Computed values

DFT (r2SCAN) run on Zr3Pt2AuAl3 in No. 189 finished: field gradient Vzz (Pt) = 0.72 ×10²¹ V/m², field gradient's asymmetry (Pt) = 0.00